According to RPBE//rev-vdW-DF2, the reaction CH3OH* + I* → CH3O* + HI* on Mo(321) precovered with 5.4 I per nm² (1.11 nm² cell) (remark: it binds differently on the clean surface) has a transition-state energy relative to that on the clean surface, both referenced to the gas phase of 1.99 eV.
According to DD-PBE0 on HSE06 geometries, tin incorporated on the aluminum sublattice in AlN (charge state 0, total spin 1/2, point group approx. Cs) (remark: this charge is never the stable one) has a combined contribution of all aluminum atoms to the net spin magnetisation of 0.14 electrons, a combined contribution of all nitrogen atoms to the net spin magnetisation of 0.60 electrons and a combined contribution of all tin atoms to the net spin magnetisation of 0.26 electrons.
At the r²SCAN level, an O atom (bonded to 2 In and 1 Ga; to 3 In and 1 Ga without the defect; 4.00 Å from the defect) at interstitial H (charge -1; as a hydroxyl; nearest metals In at 2.6 Å, In at 2.6 Å, Ga at 2.8 Å, Ga at 2.9 Å and In at 2.9 Å) in non-crystalline In-Ga oxide of metal composition In:Ga = 2:1 (remark: not checked against measurements; a learned potential made the glass; it may ionize in a larger cell; metals trap two of the electrons, and in HSE06 such forms are almost never as stable as charge +1; includes a lasting rearrangement of the glass; without the cell's charged background, about 0.2 eV higher per unit of positive charge; with the core hole its sign may differ) shows an O 1s binding energy shift without final-state effects, relative to the O average in the defect-free film of -0.20 eV and an O 1s binding energy shift in the initial-state approximation, relative to the same atom without the defect of -0.10 eV.
According to optB86b-vdW on r2SCAN geometries, gold diffusing by the vacancy mechanism in ZrSi₂ [Cmcm] (Si-site substitution with a V_Si partner, c < a < b setting) (remark: not checked against measurements) has an impurity–vacancy binding energy (positive if attractive) of -0.20 eV.
At the r²SCAN level, an O atom (bonded to 1 Ga and 3 Zn; 3.30 Å from the defect) at an O vacancy holding one H (charge +1; as H on metal; the missing O was bonded to 1 Ga and 2 Zn; nearest metals Ga at 1.7 Å, Zn at 1.9 Å, Zn at 3.3 Å, Zn at 3.3 Å and Ga at 3.3 Å) in non-crystalline Ga-Zn oxide of metal composition Ga:Zn = 1:2 (remark: not checked against measurements; a learned potential made the glass; without the cell's charged background, about 0.2 eV higher per unit of positive charge; with the core hole its sign may differ) shows an O 1s binding energy shift without final-state effects, relative to the O average in the defect-free film of 0.09 eV and an O 1s binding energy shift in the initial-state approximation, relative to the same atom without the defect of 0.09 eV.
According to RPBE//r2SCAN+rVV10, the etch step (*N)HfF3 + HCl(g) → *NH + HfClF3(g) (HCl breaking the last Hf-N back bond; once the site has reacted with 2 HF; Hf in place of the reacting Si atom; the site also has a dative bond to *NH2) on β-Si₃N₄(0001) surface with 6.0 NH₂ and 6.0 NH groups per nm² (A = 1.50 nm² per surface cell) (remark: not checked against measurements; a proton is already shared or passed in the adsorbed state) has a reactant adsorption energy before reaction (negative means binding) of -0.49 eV.
According to HSE06, interstitial H in non-crystalline In-Sb oxide of metal ratio In:Sb = 5:1 (mean over sites, Fermi level at the conduction band minimum, against ½H₂) (remark: a learned potential made the glass; not checked against measurements; some of its traps are shallow in r2SCAN, and may ionise in a larger cell) has a formation energy of the defect in the -1 charge state of 0.52 eV.
At the DD-PBE0 on HSE06 geometries level, aluminum incorporated on the silicon sublattice neighboring chlorine incorporated on the carbon sublattice in 4H-SiC (4H polytype, charge +1, spin 1/2, on the hexagonal site of C and the hexagonal site of Si, about Cs symmetry, nucleus: Si with 3 C at 1.83 Å, 1 Cl at 2.48 Å and 3 Si at 2.62 to 2.64 Å, with the most spin) (remark: the isotropic part lacks core polarization) shows an isotropic hyperfine constant a(²⁹Si) of -101 MHz and a ²⁹Si dipolar hyperfine coupling T (A∥ = a_iso + 2T) of -42.5 MHz.
At the r²SCAN level, zirconium incorporated on the aluminum sublattice in corundum (Al₂O₃) (μ_tot(q = 0) = 1 μB, μ_tot(q = -1) = 2 μB) shows a configuration coordinate displacement ΔQ for the 0/-1 transition of 1.26 amu^½ Å and a largest single-atom relaxation between charge states 0 and -1 of 0.09 Å.
At the r2SCAN+rVV10 level, the ligand transfer F* + GaCl3 → Cl* + GaFCl2, which hands Cl to a top Zr atom (originally bonded to 6 F) on (1̄11)-oriented β-ZrF₄ surface (A = 1.80 nm² per surface cell) shows a new Cl–Zr bond length in the product of 2.33 Å.
According to HSE06 ΔSCF, an added Si atom (bonded to 3 N at 1.76 to 1.80 Å; 0.9 Å into the GaN from the interface at the Ga face (0001) of GaN) at a Ga dangling bond (backed by three N) with Si in place of the Ga (charge +1; spin moment 1 μB; 0.9 Å into the GaN from the interface at the Ga face (0001) of GaN) in a stack of slab of GaN with SiO₂-covered polar faces (remark: atoms' shifts narrowly missed their lab check; one small model of the interface; the mean of any spin-split line; the frozen core made Si's shifts 12% too large in test molecules; includes this model's interface dipole) has a Si 2p BE shift (reference: mean peak position inside the amorphous SiO₂, defect absent) of -0.75 eV.
According to r²SCAN, boron incorporated on the silicon sublattice neighboring nitrogen incorporated on the oxygen sublattice in low quartz (SiO₂) (lowest-energy configuration for each charge state) (remark: the supercell may bias an open shell's anisotropy; not checked against measurements) has a lowest principal value of the force dipole tensor at defect charge q = +1, Fermi level at the top of the valence band (positive when it dilates the crystal) of -18.8 eV, an intermediate principal value of the elastic dipole tensor (positive = expansive) for charge state +1, Fermi level at the VBM of -2.6 eV and a largest elastic dipole eigenvalue at charge +1, Fermi energy at the valence-band maximum (positive if the lattice expands) of 9.3 eV.
At the HSE06 at r2SCAN's lattice level, beryllium incorporated on the gallium sublattice neighboring sulfur incorporated on the arsenic sublattice in CuAu-I ordered In₀.₅Ga₀.₅As (In and Ga in alternate (001) planes (the real alloy is mostly random), charge 0, Cs symmetry, local vibrational mode: the 2nd highest of 3) shows an ω_harm (64-site cell, 1 k-point) of 432 cm-1.
According to PBEsol (partly with r2SCAN force constants) + T-matrix and Boltzmann transport, a chromium interstitial defect in zinc blende Ge₀.₅Si₀.₅ (ordered structure, charge state +1, 5 unpaired electrons, free-carrier scattering neglected, defect concentration 1 × 10²⁰ cm⁻³) (remark: the same calculation in r2SCAN missed its lab check on dopants that give free carriers; leaves out scattering by the defect's spin or reorientation; the real, disordered material conducts heat much less well) has a lattice contribution to the thermal conductivity at 200 K of 78.0 W/mK, a lattice contribution to the thermal conductivity at 400 K of 43.0 W/mK and a lattice contribution to the thermal conductivity at 600 K of 30.7 W/mK.
At the binary-encounter-Bethe (BEB) theory on G0W0 levels//ωB97X-D3(BJ) level, gaseous As(OEt)2 (name: diethoxoarsenic) (remark: not checked against measurements) shows a total EI cross section (8 eV) of 0.0190 Å², a total EI cross section (10 eV) of 0.286 Å², a total EI cross section (12 eV) of 0.850 Å², a total EI cross section (15 eV) of 2.61 Å², a total EI cross section (20 eV) of 6.66 Å² and a total EI cross section (30 eV) of 12.8 Å².
According to CCSD(T)//ωB97X-D3(BJ), the gas-phase ion-pair formation e⁻ + AlMe2(StBu) → AlMe(StBu)⁺ + CH3⁻ + e⁻ (remark: not checked against measurements) has a thermochemical onset at 0 K of 9.49 eV.
According to r²SCAN, an O atom (bonded to 1 In and 2 Ga; 3.79 Å from the defect) at an O vacancy holding one H (charge -1; as H on metal; the missing O was bonded to 1 In and 2 Ga; nearest metals In at 1.8 Å, Ga at 1.8 Å, Ga at 2.4 Å, Zn at 2.8 Å and In at 2.9 Å) in amorphous In-Ga-Zn-O (In:Ga:Zn = 2:3:1) (remark: not checked against measurements; a learned potential made the glass; metals trap two of the electrons, and in HSE06 such forms are almost never as stable as charge +1; without the cell's charged background, about 0.2 eV higher per unit of positive charge; with the core hole its sign may differ) has an O 1s binding energy shift without final-state effects, relative to the O average in the defect-free film of 0.35 eV and an O 1s binding energy shift in the initial-state approximation, relative to the same atom without the defect of -0.10 eV.
At the HSE06 level, aluminum incorporated on the silicon sublattice neighboring aluminum incorporated on the silicon sublattice in Si₂N₂O [Cmc2₁] (charge 0, spin 1, about C1 symmetry, nucleus: N with 2 Si at 1.76 to 1.77 Å and 1 Al at 1.89 Å, 2.91 Å from the atom with the most spin) shows a ¹⁴N isotropic hyperfine coupling constant of 11.3 MHz, a dipolar hyperfine coupling T of ¹⁴N (A∥ = A_iso + 2T) of 17.5 MHz, a ¹⁴N nuclear quadrupole coupling constant of 4.39 MHz, a quadrupole asymmetry parameter of 0.35, a ∫(ρ↑ − ρ↓) dV over the atom's Voronoi cell of 0.736 electrons and a PAW-sphere s spin population of the atom of 0.017 electrons.
According to r²SCAN, an O atom (bonded to 2 Ga and 2 Zn; 3.67 Å from the defect) at an O vacancy holding one H (charge +1; as H on metal; the missing O was bonded to 3 Ga and 1 Zn; nearest metals Ga at 1.8 Å, Ga at 2.0 Å, Ga at 2.4 Å, Zn at 2.6 Å and Ga at 3.6 Å) in amorphous In-Ga-Zn-O (In:Ga:Zn = 1:4:1) (remark: not checked against measurements; a learned potential made the glass; without the cell's charged background, about 0.2 eV higher per unit of positive charge; with the core hole its sign may differ) has an O 1s binding energy shift without final-state effects, relative to the O average in the defect-free film of 0.54 eV and an O 1s binding energy shift in the initial-state approximation, relative to the same atom without the defect of 0.01 eV.
At the r2SCAN+rVV10 level, a potassium interstitial defect in 2H-MoSe₂ shows a net atomic charge of K from Bader analysis, defect charge state +1 of 0.73 e.
At the DD-PBE0 on r2SCAN geometries level, an added Li atom in a-TiSi₂O₆ (in charge state +1, mean value across supercells) (remark: not checked against measurements; a learned potential made the glass) shows a barrier to diffuse 10 Å from its lowest-energy site of 0.84 eV.
According to r2SCAN+rVV10, a neutral 180° wall between polar domains in SnS-structured monolayer PbSnS₂ (top Sn–S, bottom Pb–S) (relaxation started from a wall between two rows, 6 cells per pair of walls) (remark: not checked against measurements; the wall may be at a saddle, and functionals differ widely) has a domain wall formation energy (< 0 when stripe domains are lower in energy) of 19.57 meV/Å and a maximum polar displacement between domain walls normalized to the single-domain value of 0.90.
According to one-shot HSE06 on r2SCAN+rVV10 orbitals and geometries, a freestanding (111)-oriented ZrO₂ thin film 6 cation layers thick, cut from the ferroelectric orthorhombic Pca2_1 phase (polar axis c, with 1 × (OH⁻ added on the positive face and H⁺ added on the negative face), doped with 1 Si for Zr per 46 Å² cell, dopants in the outermost cation layer at the polarization's positive face) (remark: not checked against measurements) has a Si solution energy E_sol (α-cristobalite as source, monoclinic ZrO₂ as by-product) of 0.773 eV per Si.
According to PBE0-D3(BJ)//ωB97X-D3(BJ), the vapor-phase ligand metathesis of RhF₆ with AlI₃ giving RhF₅I and AlFI₂ (remark: not checked against measurements; spin-contaminated; a ground state's spin is unsure) has an enthalpy of reaction at 298 K of -175.8 kJ mol⁻¹.